Crystal, Case, Functional, Remark, ¹⁷O quadrupole coupling C_Q (eQV_zz/h) [MHz]
amorphous InGaZnO4, "O atom (bonded to 1 Ga and 2 Zn at 1.86 to 1.96 Å), defect-free, melt-quenched sample 4", LAK on r2SCAN geometries, such values missed their lab check; a learned potential made the glass, 5.17